Pt$_3$Ta$_2$ [#63] by PET-MAD-S 1.6 (machine-learned potential) -> Hill shear modulus 90.27 GPa, E$_{Hill}$ 234.3 GPa, Poisson's ratio ν$_H$ in the Hill approximation 0.298, longitudinal wave velocity of the polycrystalline aggregate 4.031 km/s, polycrystalline transverse sound velocity 2.163 km/s, Debye temperature from elastic constants 283.6 K
C8H6BrN [P-1] by SOGGA11 (remark: doubtful: it includes the strain energy of another functional's geometry) -> formation enthalpy 0.06 eV per atom
Nb$_3$Ge$_2$ [#127] by DFT-LDA (remark: doubtful: it includes the strain energy of another functional's geometry) -> formation enthalpy -0.49 eV per atom
NbGe$_2$O$_6$ [#162] by TPSS -> average volume per atom 10.6 Å3/atom
AgPd$_3$Sc$_2$ [#99] by DFT (PBEsol) -> DOS within ~0.2 eV of E$_F$ 0.609 states/eV per atom
MoVTi$_3$C$_5$ [#8] by PET-OMat-S (machine-learned potential) -> formation enthalpy -0.65 eV per atom
CaSrRb$_2$AsP [#6] by r2SCAN meta-GGA -> hole effective mass (harmonic mean over directions) 1.118 m₀
Hg$_2$Pb$_2$S$_3$Te [#38] by PET-MAD-S 1.6 (machine-learned potential) -> average volume per atom 31.0 Å3/atom